First-principles data

tetragonal FrInO2 (I-42d, no. 122), (110) face, slab thickness = 11.2 Å by r2SCAN+rVV10 => surface energy γ 0.92 J/m2
hexagonal Mo4InGeC2 (P-6m2, no. 187), (11-20) face, slab thickness = 7.8 Å by DFT-r2SCAN => surface energy γ 2.10 J/m2
tetragonal Mg2LaZn2 (I4/mmm, no. 139), (100) face, slab thickness = 4.3 Å by rMS-RPBEl (remark: doubtful: it includes the strain energy of another functional's geometry) => surface energy γ 0.91 J/m2
monoclinic Ca2Bi3 (C2/m, no. 12), (110) face, slab thickness = 12.0 Å by r2SCAN+SOC (remark: doubtful: it includes the strain energy of another functional's geometry) => surface energy γ 0.40 J/m2
tetragonal Sc2Cu2Sn (P4/mbm, no. 127), (100) face, slab thickness = 3.5 Å by DFT-HSE06 (remark: doubtful: it includes the strain energy of another functional's geometry) => surface energy γ 1.40 J/m2
BaIn2Te4 (I422), (100) surface, 16.9 Å film by DFT-PBEsol => surface energy γ 0.22 J/m2
orthorhombic ZrNbSi (Pnma, no. 62), (010) face, slab thickness = 3.6 Å by MS-PBEl (remark: doubtful: it includes the strain energy of another functional's geometry) => surface energy γ 2.26 J/m2
tetragonal LaNiGe (P4/nmm, no. 129), (100) face, slab thickness = 4.2 Å by DFT-r2SCAN => surface energy γ 1.08 J/m2
cubic Li2CaGe (Fm-3m, no. 225), (110) face, slab thickness = 13.9 Å by DFT-HSE06 (remark: doubtful: it includes the strain energy of another functional's geometry) => surface energy γ 0.75 J/m2
orthorhombic Sc2TiO5 (Cmcm, no. 63), (001) face, slab thickness = 20.0 Å by DFT (LDA) (remark: doubtful: it includes the strain energy of another functional's geometry) => surface energy γ 1.23 J/m2
antifluorite dimagnesium germanide (Fm-3m, no. 225), (110) face, slab thickness = 6.7 Å by DFT-HSE06 (remark: doubtful: it includes the strain energy of another functional's geometry) => surface energy γ 0.90 J/m2
cubic NiCuZnAl (F-43m, no. 216), (110) face, slab thickness = 6.1 Å by vdW-DF3-opt1 (remark: doubtful: it includes the strain energy of another functional's geometry) => surface energy γ 1.60 J/m2
FeCoPt2 (Cm), (010) surface, 5.4 Å film by EAM (force field) => surface energy γ 2.74 J/m2
monoclinic Ca2Pd6Sb (C2/m, no. 12), (100) face, slab thickness = 9.5 Å by DFT-r2SCAN => surface energy γ 1.17 J/m2
tetragonal Ru4Rh5 (I4/mmm, no. 139), (110) face, slab thickness = 11.3 Å by PET-OMAD-S (machine-learned potential) => surface energy γ 3.27 J/m2
Ti3MoGa2 (P4/mmm), (110) surface, 4.5 Å film by HSEsol (remark: doubtful: it includes the strain energy of another functional's geometry) => surface energy γ 2.28 J/m2
orthorhombic YScInN3 (Pmmn, no. 59), (010) face, slab thickness = 11.8 Å by DFT-r2SCAN => surface energy γ 1.02 J/m2
hexagonal Cu5Si (pentacopper silicide) (P-62m, no. 189), (10-10) face, slab thickness = 15.2 Å by PET-OMAD-S (machine-learned potential) => surface energy γ 1.74 J/m2
HfTi2N2 (Immm), (100) surface, 7.7 Å film by DFT-r2SCAN => surface energy γ 3.04 J/m2
trigonal Pd2Ni2AgIn5 (P3m1, no. 156), (11-20) face, slab thickness = 4.4 Å by DFT-PBEsol => surface energy γ 1.03 J/m2
trigonal WTi2SiC4 (P3m1, no. 156), (11-20) face, slab thickness = 6.5 Å by r2SCAN+rVV10+SOC (remark: doubtful: it includes the strain energy of another functional's geometry) => surface energy γ 2.21 J/m2
orthorhombic CsCNSe (Pnma, no. 62), (010) face, slab thickness = 15.9 Å by WC (remark: doubtful: it includes the strain energy of another functional's geometry) => surface energy γ 0.10 J/m2
tetragonal HfVGe (P4/nmm, no. 129), (001) face, slab thickness = 21.6 Å by DFT-HSE06 (remark: doubtful: it includes the strain energy of another functional's geometry) => surface energy γ 2.39 J/m2
Mg3Ir2PtIn3 (P-62m), (10-10) surface, 6.6 Å film by TM (remark: doubtful: it includes the strain energy of another functional's geometry) => surface energy γ 1.55 J/m2
monoclinic Cs2SnHg2Te4 (C2/m, no. 12), (010) face, slab thickness = 7.0 Å by DFT-HSE06 => surface energy γ 0.14 J/m2
orthorhombic SrCa2Te3 (Immm, no. 71), (001) face, slab thickness = 13.6 Å by DFT-r2SCAN => surface energy γ 0.71 J/m2
trigonal YTlGeBr6 (P312, no. 149), (11-20) face, slab thickness = 14.4 Å by mBEEF (remark: doubtful: it includes the strain energy of another functional's geometry) => surface energy γ 0.16 J/m2
Rh3Ga (Pm-3m), (111) surface, 10.9 Å film by PET-OMat-S (machine-learned potential) => surface energy γ 1.54 J/m2
tetragonal Na2Fe2OSe2 (I4/mmm, no. 139), (100) face, slab thickness = 8.0 Å by PET-OMat-S (machine-learned potential) => surface energy γ 0.58 J/m2
tetragonal FePd2Cu (P4/mmm, no. 123), (110) face, slab thickness = 5.8 Å by DFT-PBEsol => surface energy γ 1.97 J/m2
tetragonal Ir5Pt (P4/mmm, no. 123), (110) face, slab thickness = 7.7 Å by r2SCAN+SOC => surface energy γ 2.92 J/m2
cubic CaYAuAg (F-43m, no. 216), (110) face, slab thickness = 10.1 Å by vdW-DF-C09 (remark: doubtful: it includes the strain energy of another functional's geometry) => surface energy γ 1.20 J/m2